Calculations on GaAsS4 (I-4) with HISS+SOC (remark: without LO-TO splitting) yield an ω_max(Γ) of 444 1/cm. With PET-MAD-S 1.6 (machine-learned potential), we obtain for ZnCaSr₄ (P4/mmm) an atomic volume of 44 Å3/atom. Calculations on Fe7Cr6 (R-3m) (+2% biaxial strain in the (0001) plane) with DFT-PBEsol (remark: doubtful) yield a cell parameter a of 4.585 Å, a c-axis length of 23.68 Å, a density ρ of 8.125 g/cc, an average nearest-neighbor distance ⟨dNN⟩ of 2.308 Å, a minimum distance from Fe to its nearest neighbors of 2.256 Å and a distance from Fe to its farthest first-shell neighbor of 2.722 Å. Calculations on InAu₄Ba₂Si₃ (P4̄m2) with HISS yield a density of states within about 0.2 eV of the Fermi energy of 0.364 states/eV per atom. With DFT-HSE06, we obtain for Ti₂Ta₅W (P4̄m2) a density of states within about 0.2 eV of the Fermi energy of 0.751 states/eV per atom, a Voigt–Reuss–Hill shear modulus of 55.45 GPa, a VRH Young's modulus of 152.4 GPa, a second-order elastic constant C11 of 272.9 GPa, a second-order elastic constant C12 of 136.4 GPa and a second-order elastic constant C13 of 185.1 GPa. Calculations on C40 titanium disilicide with DFT-PBEsol yield a ΔHf of -0.6 eV/atom. When TiSi2 (Fddd) is measured, the formation enthalpy is -42.9 kcal/mol, or -0.62 eV/atom (298 K). Calculations on PdAuSn2 (P-3m1) (at 2 GPa) with DFT-PBEsol yield a density of states within about 0.2 eV of the Fermi energy of 0.345 states/eV per atom, an avg. Fermi velocity vF of 9.565 10⁵ m/s, a Voigt–Reuss–Hill shear modulus of 29.27 GPa, a VRH Young's modulus of 81.09 GPa, a second-order elastic constant C11 of 139.7 GPa and a second-order elastic constant C12 of 111.6 GPa. With DFT-PBEsol, we obtain for MgBeZn2O4 (I-42m) (remark: without LO-TO splitting) an ω_max(Γ) of 658 1/cm. Calculations on MnPt2Se6 (C2/m) (spins ferromagnetic) with DFT-HSE06 yield a maximum atom-resolved spin moment of 3.766 Bohr magnetons. With DFT-HSE06, we obtain for Ga₃Al₃Rh₄Ir₂ (Pmmm) an atomic volume of 13 Å3/atom. With DFT-HSE06, we obtain for Co₂SrSiGe (I4mm) (remark: doubtful: a missing or small moment may come from starting with too little spin, or none) an atomic volume of 17 Å3/atom. Calculations on In7AlAs2Sb6 (Pm) with DFT (LDA) (remark: doubtful: it includes the strain energy of another functional's geometry) yield a ΔHf of -0.1 eV/atom.